| formula | symmetry | system | functional | remark | E_vac − E_CBM [eV] | lab value |
|---|---|---|---|---|---|---|
| 1T-tin(IV) sulfide | - | 2D form, 1 layer thick | PBE+D3(BJ) | - | 5.2 | SnS2 (P-3m1): electron affinity 4.16 eV (single crystal, 300 K, slight surface contamination, possible band bending, XPS and IPES) |
| Sb4SSe2Te3 | Cm, No. 8 | 2D form, N = 2 layers | PBE+D3 | doubtful | 4.5 | - |
| GeSc2Te4 | I-4m2, No. 119 | (100) slab, t_film = 8.9 Å | GGA-PBEsol | - | 4.2 | - |
| CdTiCl6 | - | Hf on the Ti site in a sheet, sublattice concentration 1/4 | r²SCAN | - | 5.8 | - |